Computed values

Task: estimate the PBEsol on HSE06 geometries result for Lu on Hf's site next to Lu on Hf's site in monoclinic HfO2 (space group P21/c) (charge -1, spin 1/2, about C1 symmetry, nucleus: Hf with 7 O at 2.05 to 2.21 Å, 2.1 Å from the atom with the most spin) (remark: this charge is never the stable one).
Answer: ∫(ρ↑ − ρ↓) dV over the atom's Voronoi cell -0.011 electrons

Q: What does PBEsol on HSE06 geometries give for Au on Ga's site in zinc-blende GaP (space group F-43m) (charge +1, spin 3/2, about Td symmetry, nucleus: Ga with 4 P at 2.35 to 2.37 Å, 3.85 Å from the atom with the most spin, mean of 12 alike) (remark: the ground state is unsure; a mean over unlike nuclei or directions; not a gapped ground state in this method)?
A: The ∫(ρ↑ − ρ↓) dV over the atom's Voronoi cell is 0.018 electrons.

Q: What does HSE06 give for the point defect Tc_Ti in antiferrodistortive SrTiO3 (charge 0, spin 3/2, about C1 symmetry, nucleus: Ti with 6 O at 1.88 to 2.05 Å, 3.9 Å from the atom with the most spin, mean of 3 alike) (remark: some of the distortion may be the host's own)?
A: The ∫(ρ↑ − ρ↓) dV over the atom's Voronoi cell is 0.018 electrons and the Nd↑ − Nd↓ in the atom's PAW sphere is 0.017 electrons.

Q: What does r²SCAN on HSE06 geometries give for the P_Si–Sc_Si center in 4H-SiC (space group P6_3mc, No. 186) (4H polytype, charge +1, spin 1/2, on the quasi-cubic site of Si and the quasi-cubic site of Si, about C1 symmetry, nucleus: C with 4 Si at 1.87 to 1.90 Å, 2.81 Å from the atom with the most spin)?
A: The ∫(ρ↑ − ρ↓) dV over the atom's Voronoi cell is 0.064 electrons.

Task: estimate the HSE06 result for the Pt_Si–Se_Si center in Si (charge 0, spin 1, about C3v symmetry, nucleus: Si with 4 Si at 2.36 Å, 5.94 Å from the atom with the most spin, mean of 6 alike) (remark: the ground state is unsure; sensitive to the k-mesh).
Answer: ∫(ρ↑ − ρ↓) dV over the atom's Voronoi cell 0.035 electrons, s-orbital spin population in the atom's PAW sphere 0.004 electrons, local p-channel spin population (PAW-sphere projection) 0.013 electrons and Nd↑ − Nd↓ in the atom's PAW sphere 0.001 electrons

Q: What does HSE06 give for the Ti_Zr–v_O center in monoclinic ZrO2 (charge 0, spin 1, on the O site with 3 Zr at a mean 2.09 Å, about C1 symmetry, nucleus: Zr with 6 O at 2.03 to 2.26 Å, 3.39 Å from the atom with the most spin)?
A: The ∫(ρ↑ − ρ↓) dV over the atom's Voronoi cell is 0.198 electrons, the s-orbital spin population in the atom's PAW sphere is 0.015 electrons, the local p-channel spin population (PAW-sphere projection) is 0.004 electrons, the Nd↑ − Nd↓ in the atom's PAW sphere is 0.086 electrons and the f component of the site's PAW-sphere spin magnetisation is 0.001 electrons.

Task: estimate the r²SCAN on HSE06 geometries result for the point defect Rh_Hf in ordered Hf0.5Zr0.5O2 (space group Pc, No. 7) (polar orthorhombic phase, Hf and Zr in alternate (001) planes, charge 0, spin 1/2, about C1 symmetry, nucleus: Zr with 7 O at 2.06 to 2.29 Å, 3.62 Å from the atom with the most spin).
Answer: ∫(ρ↑ − ρ↓) dV over the atom's Voronoi cell 0.007 electrons

Task: estimate the PBEsol on HSE06 geometries result for the Al_Si–Sn_Si center in α-quartz SiO2 (charge 0, spin 1/2, about C1 symmetry, nucleus: Si with 4 O at 1.59 to 1.62 Å, 3.34 Å from the atom with the most spin) (remark: HSE06, which gave the structure, may spread the hole too far).
Answer: ∫(ρ↑ − ρ↓) dV over the atom's Voronoi cell -0.001 electrons

Task: estimate the r²SCAN on HSE06 geometries result for N on O's site next to Si on Hf's site in HfSiO4 (space group I41/amd) (charge -2, spin 1/2, about C1 symmetry, nucleus: Hf with 7 O at 2.12 to 2.29 Å and 1 N at 2.15 Å, 3.05 Å from the atom with the most spin).
Answer: ∫(ρ↑ − ρ↓) dV over the atom's Voronoi cell 0.003 electrons